Calculated properties

compound, space group, case, functional, result
monoclinic In₂CdCu₂S₅, "Cm, monoclinic", temperature: 300, r2SCAN meta-GGA, lattice thermal conductivity along c at 300 K by the Boltzmann equation in r2SCAN 5.50 W/(m K)
mullite-type Al₄Bi₂O₉, -, temperature: 300, DFT (PBEsol), lattice thermal conductivity in its best direction at 300 K by the Boltzmann equation in PBEsol 6.66 W/(m K); mean lattice thermal conductivity with one isotope of each element at 300 K by the Boltzmann equation in PBEsol 5.82 W/(m K); share of the heat-carrying phonons' scattering that is by four-phonon collisions at 300 K by the Boltzmann equation in PBEsol 10.1 %; free path beyond which half of the heat is carried at 300 K by the Boltzmann equation in PBEsol 55.4 nm; lattice thermal conductivity along a at 300 K by the Boltzmann equation in PBEsol 4.54 W/(m K); lattice thermal conductivity along b at 300 K by the Boltzmann equation in PBEsol 6.17 W/(m K)